{"compound": "tetragonal Mo3NbTa2", "space_group": "P4/mmm, No. 123", "method": "HSE06 hybrid DFT", "near-Fermi-level density of states (DOS, window half-width ≈ 0.2 eV) [states/eV per atom]": 0.611}
{"compound": "rhombohedral LuNaPo2", "space_group": "R-3m, No. 166", "system": "+1.6% [11-20] uniaxial strain", "method": "vdW-DF-C09", "cell volume per atom [Å³ per atom]": 32}
{"compound": "monoclinic Ba6Se3Te2S", "space_group": "C2/m, No. 12", "method": "MACE-MPA-0 (machine-learned potential)", "heat of formation [eV atom⁻¹]": -2.0}
{"compound": "tetragonal Rh3WMg2", "space_group": "P4/mmm, No. 123", "method": "MACE-MPA-0 (machine-learned potential)", "cell volume per atom [Å³ per atom]": 15}